First-principles data

PtGeSe in Pca21, at 300 K / DFT-r2SCAN / median mean free path of heat-carrying phonons 130 nm / median vg of heat-carrying phonons 2.5 km s⁻¹ / κ-weighted median phonon relaxation time 45 ps
Ga2Se3 in #109, 300 K / r2SCAN+rVV10 / wavenumber below which vibrational modes carry 50% of the heat current 26 1/cm / wavenumber below which vibrational modes carry 90% of the heat current 128 1/cm
CaRh2B2 in Fddd, electrons / r2SCAN + SOC (remark: The undoped crystal's own electrons and holes change the coefficient by 10 μV/K or more up to 10²¹ per cm³ at 300 K, up to 10²¹ at 600 K and up to 10²¹ at 900 K, and the second set's often at heavier doping and lower temperature too. Those values, of which some even have their sign reversed, hang on the overlap, and on giving electrons and holes the same relaxation time. r2SCAN can close a real gap. HSE06 gives these bands no gap) / thermopower at room temperature for a doping level of 1e+18 cm⁻³ 8 uV/K / thermopower at room temperature for a doping level of 1e+19 cm⁻³ 8 uV/K / thermopower at room temperature for a doping level of 1e+20 cm⁻³ 7 uV/K / thermopower at room temperature for a doping level of 1e+21 cm⁻³ 2 uV/K
RbGeBr3 in #33 / r2SCAN+rVV10 / spontaneous polarization Ps 12.5 μC/cm² / upper limit of the energy barrier to polarisation reversal 15.2 meV atom⁻¹ / upper bound on the polar well depth 11.6 meV atom⁻¹ / upper bound on the ideal switching field 9.6 MV/cm / total-energy difference E(nonpolar reference) − E(polar) 15.2 meV atom⁻¹